crystal	space group	functional	intraband plasma frequency [eV]	RMS Fermi velocity [×10⁵ m/s]	bulk resistivity × electron mean free path [×10⁻¹⁶ Ω m²]	ħω_p,min [eV]	Drude plasma energy (maximum over directions) [eV]	resistivity × MFP along the best axis [×10⁻¹⁶ Ω m²]
BaCu3Zn9	C2/m	r²SCAN	5.00	6.27	13.4	4.65	5.59	11.5
Y6Pd2Zn	Immm	r²SCAN	1.63	1.58	32.3	1.41	1.88	26.8
orthorhombic SrAl$_{2}$Ge$_{2}$	Pnma, no. 62	r²SCAN	0.58	2.61	430	0.32	0.82	247
monoclinic Ce$_{6}$Pa$_{4}$O$_{19}$	Cm, no. 8	r²SCAN	0.33	0.38	247	0.12	0.47	142
monoclinic Ag$_{8}$ZnAl$_{4}$	C2/m, no. 12	r²SCAN	6.92	10.8	11.9	6.44	7.19	11.2
orthorhombic PuPO	Cmcm, no. 63	r²SCAN	3.16	2.95	23.4	1.26	4.89	13.6
tetragonal ScCu$_{8}$	I4/mmm, no. 139	r²SCAN	5.14	5.97	11.7	4.67	5.98	9.09
tetragonal HfCuGeAs	P4/nmm, no. 129	r²SCAN	3.38	7.71	35.1	1.68	3.97	26.6